We ran r²SCAN with HSE06 band edges on Be_Ge in rutile GeO2 in P42/mnm (chemical potentials referenced to the elemental phases) (remark: not checked against measurements) and found that its formation energy ΔEf with the Fermi level at the center of the bandgap is 1.56 eV and its thermodynamically stable charge state at EF = E_VBM + Eg/2 is -2 e.
We ran r²SCAN+rVV10//rev-vdW-DF2 on SiH2I2* → SiHI2* + H* on the Ni-terminated (100) surface of δ-Ni2Si (b < a < c setting) with 2.9 PF3/nm² preadsorbed (surface cell area 1.05 nm²) (remark: not checked against measurements; the layer rearranges into a higher form than its reference, and a lower one may exist; a pose with a barely broken bond is lower; an adsorbate has partly split; an adsorbed state may be short-lived; it may split as it lands) and found that its reaction energy with each species adsorbed separately is -0.30 eV.
We ran r²SCAN on interstitial O near the a-HfO2/a-InGaZnO4 interface (d = 4.5 Å from interface 2 into a-InGaZnO4, bonding: 2 O (q = +2), 1 In + 2 Zn (q = -2), EF = VBM of a-InGaZnO4, reference: molecular O2) (remark: one site in one model; the defect moves or rebonds away from this site; not converged with the cell's size; its depth differs with its charge; not checked against measurements) and found that its formation energy of the -2 charge state is 3.01 eV.
We ran a mean-field microkinetic model on optB88-vdW//rev-vdW-DF2 (worse than guessing on published processes) on thermal atomic layer deposition of Mo on Mo(321) from Mo(CO)6 and CH3OH, with Mo(CO)6 dosed first (doses: 10 Pa for 2 s then 100 Pa for 10 s, with 5 s purges) (remark: this model missed its lab check; every site acts as a step edge in the model; the model has no sink for the precursor's carbon, so any that stays limits growth; saturation is unsure, as dense layers rebuild the surface; no growth of Mo, with solid C favoured; that may be false, as this functional puts deposition too far uphill) and found that its net growth per cycle of molybdenum at a deposition temperature of 300 °C is 0.00 atoms/nm².
When the reaction Ni(tmeda)(C2H5)Cl* → Ni(tmeda)(C2H4)Cl* + H* on Al-terminated NiAl(100) (tmeda: tetramethylethylenediamine) is calculated with optB88-vdW//rev-vdW-DF2 (remark: the same calculation in rev-vdW-DF2 missed its lab check; a bond is so stretched that an adsorbate may be little more than its pieces; a pose with a barely broken bond is lower; the path may rise further; only an estimate, as no saddle converged), the forward activation barrier from the adsorbed reactant is 0.19 eV.
We ran transition-state theory on PBEsol with r²SCAN+rVV10's prefactor on Sn/Nb(110) (single adatom) (remark: the same calculation in r2SCAN+rVV10 missed its lab check on barriers) and found that its k_hop per path along the easiest direction (T = 25 °C) is 3e+07 s⁻¹, its k_hop per path along the easiest direction (T = 100 °C) is 2.7e+08 s⁻¹, its k_hop per path along the easiest direction (T = 250 °C) is 3.1e+09 s⁻¹ and its k_hop per path along the easiest direction (T = 400 °C) is 1.2e+10 s⁻¹.
When an In atom (bonded to 6 O; 3.38 Å from the defect) at interstitial H (charge -1; as a hydroxyl; nearest metals In at 2.7 Å, In at 2.8 Å, Zn at 2.9 Å, In at 3.2 Å and In at 3.3 Å) in amorphous 10:1:1 indium-gallium-zinc oxide is calculated with HSE06 on r²SCAN geometries (remark: such values missed their lab check, which had only other elements; a learned potential made the glass; it may ionize in a larger cell; metals trap two of the electrons, and in HSE06 such forms are almost never as stable as charge +1), the ¹¹⁵In quadrupolar coupling constant C_Q is 202 MHz.
When the B step (close-packed, with a triangular microfacet) on the (111) surface of Pt in Fm-3m (unreconstructed, one layer high, from the vicinal (553) surface with terraces 10.4 Å wide, for the Pt atom with 7 neighbours within 3.32 Å) is calculated with GGA-PBEsol, the displacement Δz from the ideal bulk site along the outward normal of the vicinal surface is -0.18 Å, the mean bond-length relaxation (d − d_bulk)/d_bulk is -2.4 % and the centroid of the occupied d-projected DOS with respect to EF is -2.64 eV.
When the reaction N-AlH2(NMe3)* + NH3 → N-AlH(NH2)(NMe3)* + H2 (co-reactant's ligand exchange; following N-H* + AlH3(NMe3) → N-AlH2(NMe3)* + H2; the grafted Al is bonded to one N and two NH2 of the surface) on AlN(10-10) slab whose top Al atoms each carry one NH2 and whose top N atoms each carry one H (0.93 nm² supercell) is calculated with transition-state theory on r²SCAN+rVV10 (remark: this method missed its lab check on barriers), the log10 of the reaction rate per free site (s⁻¹) from the gas phase at 1 Torr and 100 °C is -2.2, the log10 of the reaction rate per free site (s⁻¹) from the gas phase at 1 Torr and 200 °C is -1.3, the log10 of the reaction rate per free site (s⁻¹) from the gas phase at 1 Torr and 300 °C is -0.8, the log10 of the reaction rate per free site (s⁻¹) from the gas phase at 1 Torr and 400 °C is -0.3, the decadic logarithm of the unimolecular rate constant (s⁻¹) for reaction of the adsorbed complex at 100 °C is 2.4 and the decadic logarithm of the unimolecular rate constant (s⁻¹) for reaction of the adsorbed complex at 200 °C is 4.4.
When the acid dissociation [Ru(C2H3O2)(H2O)5]⁺ ⇌ [Ru(C2H3O2)(OH)(H2O)4] + H⁺ in water (ligand, in any protonation state: acetate) is calculated with ωB97M-V/SMD//B3LYP-D4 with 12 explicit outer waters plus a DLPNO-CCSD(T) correction found without them (remark: the same calculation in ωB97M-V/SMD missed its lab check; the method's mean absolute error on like measurements is 1.9 log units), the pKa value at 25 °C is 9.8.
When the C_N-P_Si associate in sinoite (Si2N2O) (charge -1, spin 1/2, about C1 symmetry, nucleus: Si with 1 O at 1.63 Å and 3 N at 1.73 to 1.75 Å, 2.99 Å from the atom with the most spin) is calculated with DD-PBE0 on HSE06 geometries (remark: this charge is never the stable one), the Voronoi spin population of the atom is 0.005 electrons.
We ran HSE06 on r²SCAN geometries on an H on metal at an O vacancy holding one H (charge -1; with two electrons trapped on metals) in amorphous In-Ga-Zn oxide (In:Ga:Zn = 5:1:6) (remark: such values missed their lab check, which had only other elements; a learned potential made the glass; most sites may ionize in a larger cell; some sites aren't minima in HSE06; some sites include a lasting rearrangement of the glass; most sites are probably less stable than at charge +1) and found that its unsigned quadrupolar coupling C_Q of the ²H nucleus, average of 28 sites is 0.062 MHz, its min. absolute ²H QCC (C_Q, 28 sites) is 0.037 MHz, its ²H C_Q magnitude (max. of 28 sites) is 0.097 MHz, its 1σ spread in the magnitude of C_Q(²H) across 28 sites is 0.017 MHz, its site-averaged ²H quadrupolar coupling magnitude abs(C_Q) over 3 sites bonded to 2 In is 0.054 MHz and its mean abs(C_Q) of ²H over 3 sites coordinated by 1 In and 1 Ga is 0.072 MHz.
We ran HSE06 ΔSCF on r²SCAN+rVV10 geometries on a C atom (in C5H7O2; bonded to H and 2 C) of reacted acetylacetone (enol) (split into C5H7O2 (on Zn) and H (on O)) on ZnO(10-10) (wurtzite), fluorinated, 11.9 F per square nanometre (0.75 nm⁻² coverage) (remark: not checked against measurements; the surface is metastable, as it has a lower form; other products may be lower) and found that its C 1s core-level shift with respect to the C bound to H and 2 C atoms in gaseous Hacac is 0.41 eV.
When the reaction Ru(dmpd)2* → Ru(dmpd)* + dmpd* on Ru(10-15) precovered with 5.9 O per nm² (1.69 nm² cell, dmpd: 2,4-dimethylpentadienyl) is calculated with optB88-vdW//rev-vdW-DF2 (remark: the same calculation in rev-vdW-DF2 missed its lab check on clean surfaces' barriers; the layer rearranges into a higher form than its reference, and a lower one may exist; the search may have missed a lower arrangement of the layer; only an estimate, as no saddle converged; DFT didn't follow the whole path), the forward activation barrier from the adsorbed reactant is 0.39 eV and the apparent activation energy relative to the gas-phase reactant is -2.33 eV.
When Co-for-Hf substitution in a freestanding 1T-phase HfSe2 monolayer is calculated with dielectric-dependent range-separated hybrid r²SCAN (remark: depends on the cell's size; such values missed their lab check), the (0/−) level relative to the valence band maximum is 0.37 eV, the (0/−) level's depth below the conduction band minimum is 1.69 eV and the (0/-1) charge transition level relative to the vacuum level is -6.12 eV.
When the dissociation of adsorbed AlCl3 into adsorbed AlCl2 and Cl on Al/Sc-terminated Al3Sc(111) with 16.4 preadsorbed Al atoms per nm² (surface cell area 1.16 nm²) is calculated with harmonic transition-state theory on RPBE//rev-vdW-DF2 (remark: the surface itself rearranges; an adsorbed state may be short-lived; may be too fast, as any rise to the separated fragments isn't counted; further bonds break past the saddle), the log10 kf(200 °C) in s⁻¹ is 8.4, the log10 kf(300 °C) in s⁻¹ is 9.2 and the log10 kf(400 °C) in s⁻¹ is 9.8.
When inward diffusion of N at the Al/Ru-terminated RuAl(110) surface (1.3 N atoms/nm², from its most stable site on the surface to that up to 2.15 Å deep) is calculated with rev-vdW-DF2 + harmonic transition-state theory (remark: not checked against measurements), the base-10 logarithm of the rate constant in s⁻¹ at 200 °C is -2.5, the base-10 logarithm of the rate constant in s⁻¹ at 300 °C is 0.2 and the base-10 logarithm of the rate constant in s⁻¹ at 400 °C is 2.1.
When the reaction Si2H6(g) → SiH3* + SiH3* (dissociative adsorption; SiH3 goes to the Sb atom and SiH3 to the Ga atom) at two bonded surface atoms (bare Ga and bare Sb) on clean GaSb (110) (1.58 nm² surface cell) is calculated with r²SCAN+rVV10 (remark: this method missed its lab check on barriers), the transition-state energy relative to the adsorbed state is 1.56 eV, the ΔETS with reactants at infinite separation as reference is 1.00 eV, the reverse reaction barrier is 1.85 eV and the overall energy barrier (largest rise from any state to a later one) is 1.56 eV.
When the Al_La-Y_La associate in hexagonal La2O3 (charge +1, spin 1/2, about C1 symmetry, nucleus: La with 7 O at 2.34 to 2.84 Å, 4.62 Å from the atom with the most spin) is calculated with DD-PBE0 on HSE06 geometries (remark: a lower, rearranged state exists; the isotropic part lacks core polarization), the isotropic part of the ¹³⁹La hyperfine tensor is 21.2 MHz and the anisotropic ¹³⁹La hyperfine coupling constant b (A∥ = a + 2b) is 5.16 MHz.
We ran HSE06 on r²SCAN geometries on an O atom (bonded to 3 Ga; to 3 Ga and 1 Zn without the defect; 2.40 Å from the defect) at an O vacancy (charge +2; the missing O was bonded to 3 Ga; nearest metals Ga at 1.6 Å, Ga at 2.3 Å, Ga at 3.0 Å, Ga at 3.2 Å and Ga at 3.3 Å) in amorphous In-Ga-Zn oxide (In:Ga:Zn = 1:4:1) (remark: such values missed their lab check; a learned potential made the glass; includes a lasting rearrangement of the glass) and found that its ¹⁷O quadrupolar coupling constant C_Q is 6.13 MHz.
We ran rev-vdW-DF2 on the band of the Ga-O stretch of OH bonded to Ga and In (one mode per cell) at the reacting site after the step O-MoO2Cl* + H2O → O-MoO2(OH)* + HCl (earlier: MoO2Cl2 binds at O-H and loses Cl as HCl) on amorphous InGaZnO4 with 6.9 OH per nm² (1.2 nm² cell) (remark: not checked against measurements; one small patch, and a learned potential made the glass; the product may have lower forms) and found that its infrared band strength per cell for out-of-plane polarisation is 0.6 km/mol.
We ran LDA on rescaled PBEsol geometries on the A step (close-packed, with a square microfacet) on the Ti-ended (111) surface of cubic TiN in Fm-3m (1 ML high, unreconstructed) (remark: not checked against measurements; the unreconstructed terrace may be unstable against steps; not resolved from the numerical error) and found that its A in the step energy per length β(w) = β0 + A/w² (w = terrace width) is -411 meV Å.
We ran r²SCAN on Sc-doped, O-deficient tetragonal Hf0.25Zr0.75O2 (P42/nmc) with Sc on 12.5% of cation sites and compensating vacancies on 3.12% of O sites (zero stress, one Zr21Hf7Sc4O62 special quasirandom structure (SQS)) (remark: the same calculation in r2SCAN+rVV10 missed its lab check) and found that its mean static dielectric constant at fixed strain is 43.1, its smallest principal component of the clamped static dielectric tensor is 21.6, its intermediate principal static dielectric constant (strain-clamped) is 47.3 and its largest principal static dielectric constant at fixed strain is 60.4.
When Sn on Y's site in cubic Y2O3 in Ia-3 (on the Y site with 6 O neighbours at a mean 2.28 Å, net spin 1 μB at charge -2 and 0 μB at charge -3) is calculated with r²SCAN + one-dimensional multiphonon theory with HSE06 coupling (remark: one charge is never the lowest (negative U); depends on where the coupling is taken; such values missed their lab check badly, and real capture can be far faster), the direct nonradiative multiphonon electron capture cross section at T = 300 K, initial charge state -2 is 7e-24 cm².